Calculated properties

polar orthorhombic (Pca21) HfO2 with uncompensated vacancies on 3.12% of the O sites, (001) film at -2% biaxial strain, Hf32O62 cell, single domain, axis 1 the long one and 3 along the polarization as counted from fluorite / PBEsol (remark: not checked against measurements) / piezoelectric tensor component e33: -1.05 C m⁻² / piezoelectric tensor component e31: -0.84 C m⁻² / piezoelectric tensor component e32: -1.43 C m⁻² / piezoelectric tensor component e15: -0.01 C m⁻² / piezoelectric tensor component e24: 0.85 C m⁻²
Pb-substituted polar orthorhombic HfO2 with Pb on 9.38% of cation sites and 4.69% of the O sites vacant to compensate it, zero stress, single Hf29Pb3O61 SQS, single domain, axis 1 ∥ long axis, axis 3 ∥ P (fluorite reference) / PBEsol (remark: not checked against measurements) / piezoelectric tensor component e33: -1.54 C m⁻² / piezoelectric tensor component e31: -1.96 C m⁻² / piezoelectric tensor component e32: -2.06 C m⁻² / piezoelectric tensor component e15: -0.32 C m⁻² / piezoelectric tensor component e24: 0.52 C m⁻²
polar orthorhombic (Pca21) ZrO2 with Ge on 3.12% of the cation sites, stress-free, one quasi-random Zr31GeO64 cell, single domain, axis 1 the long one and 3 along the polarization as counted from fluorite / HSE06 (remark: not checked against measurements) / piezoelectric tensor component e33: -1.51 C m⁻² / piezoelectric tensor component e31: -2.30 C m⁻² / piezoelectric tensor component e32: -1.85 C m⁻² / piezoelectric tensor component e15: -0.41 C m⁻² / piezoelectric tensor component e24: 0.78 C m⁻²
wurtzite GaN alloyed with Mg and Hf at 25% and 25% of the cation sites, respectively, single-domain, fully relaxed Ga24Mg12Hf12N48 supercell, one special quasi-random structure / r2SCAN (remark: not checked against measurements) / piezoelectric tensor component e33: 2.31 C m⁻² / piezoelectric tensor component e31: -0.47 C m⁻² / piezoelectric tensor component e15: -0.23 C m⁻² / e31,f piezoelectric coefficient of a substrate-clamped film: -1.90 C m⁻²
wurtzite AlN:Mg,Zr (25 cation% Mg, 25 cation% Zr, substituted as whole cation columns along c), σ = 0, Al24Mg12Zr12N48 supercell, monodomain / r2SCAN (remark: not checked against measurements) / piezoelectric tensor component e33: 2.75 C m⁻² / piezoelectric tensor component e31: -0.78 C m⁻² / piezoelectric tensor component e15: -0.22 C m⁻² / e31,f piezoelectric coefficient of a substrate-clamped film: -2.30 C m⁻²
Pca2₁ ZrO2 with Lu on 6.25% and Nb on 6.25% of the cation sites, zero stress, single Zr28Lu2Nb2O64 SQS, single domain, axis 1 ∥ long axis, axis 3 ∥ P (fluorite reference) / PBEsol (remark: not checked against measurements) / piezoelectric tensor component e33: -1.55 C m⁻² / piezoelectric tensor component e31: -1.73 C m⁻² / piezoelectric tensor component e32: -1.80 C m⁻² / piezoelectric tensor component e15: -0.27 C m⁻² / piezoelectric tensor component e24: 0.82 C m⁻²
wurtzite Al0.67Sc0.33N with B on 16.7% of the cation sites, stress-free, one quasi-random Al24Sc16B8N48 cell, single domain / r2SCAN+rVV10 (remark: not checked against measurements) / piezoelectric tensor component e33: 2.50 C m⁻² / piezoelectric tensor component e31: -0.65 C m⁻² / piezoelectric tensor component e15: -0.18 C m⁻² / e31,f piezoelectric coefficient of a substrate-clamped film: -2.18 C m⁻²
wurtzite GaN with Sr on 8.33% of the cation sites and Si on 8.33% of the cation sites, stress-free, one quasi-random Ga40Sr4Si4N48 cell, single domain / r2SCAN+rVV10 (remark: not checked against measurements) / piezoelectric tensor component e33: 1.01 C m⁻² / piezoelectric tensor component e31: -0.33 C m⁻² / piezoelectric tensor component e15: -0.35 C m⁻² / e31,f piezoelectric coefficient of a substrate-clamped film: -0.65 C m⁻²
wurtzite AlN with Y on 33.3% of the cation sites, (0001) film at -2% biaxial strain, one quasi-random Al32Y16N48 cell, single domain / r2SCAN (remark: not checked against measurements) / piezoelectric tensor component e33: 1.58 C m⁻² / piezoelectric tensor component e31: -0.89 C m⁻² / piezoelectric tensor component e15: -0.62 C m⁻² / e31,f piezoelectric coefficient of a substrate-clamped film: -1.68 C m⁻²
Gd-substituted polar orthorhombic HfO2 with Gd on 6.25% of cation sites and 1.56% of the O sites vacant to compensate it, (001) film, 0% biaxial strain, Hf30Gd2O63 SQS cell, single domain, axis 1 = long axis, axis 3 ∥ P (fluorite reference) / PBEsol (remark: not checked against measurements) / piezoelectric tensor component e33: -1.32 C m⁻² / piezoelectric tensor component e31: -1.36 C m⁻² / piezoelectric tensor component e32: -1.37 C m⁻² / piezoelectric tensor component e15: -0.20 C m⁻² / piezoelectric tensor component e24: 0.64 C m⁻²
wurtzite AlN with 25% Lu on the cation sublattice, single-domain, fully relaxed Al36Lu12N48 supercell, one special quasi-random structure / HSE06 (remark: not checked against measurements) / piezoelectric tensor component e33: 2.02 C m⁻² / piezoelectric tensor component e31: -0.72 C m⁻² / piezoelectric tensor component e15: -0.32 C m⁻² / e31,f piezoelectric coefficient of a substrate-clamped film: -1.69 C m⁻²
Al-substituted polar orthorhombic ZrO2 with Al on 6.25% of cation sites and 1.56% of the O sites vacant to compensate it, (111) film, 0% biaxial strain, Zr30Al2O63 SQS cell, single domain, axis 1 = long axis, axis 3 ∥ P (fluorite reference) / PBEsol (remark: not checked against measurements; functionals disagree widely) / piezoelectric tensor component e33: -1.61 C m⁻²